DFT results

DFT-PBEsol predicts that Hg3SeTe2 (space group I-4m2) has a cell length a of 4.539 Å, a lattice constant c of 19.08 Å, a density of 7.906 g/cm³, an average nearest-neighbor distance of 2.752 Å, a shortest bond length from Te to its first coordination sphere of 2.812 Å and a longest Te–neighbour distance in the first coordination sphere of 2.813 Å. DFT-r2SCAN gives a sheet of WMo2ReS8 (-2% uniaxial strain along a shortest lattice vector) a cell length a of 3.177 Å, a unit-cell edge length b of 11.12 Å, an average nearest-neighbor distance of 2.393 Å, a geometric thickness (center to center of the outermost atoms) of 3.108 Å, a shortest bond length from S to its first coordination sphere of 2.382 Å and a longest S–neighbour distance in the first coordination sphere of 2.415 Å.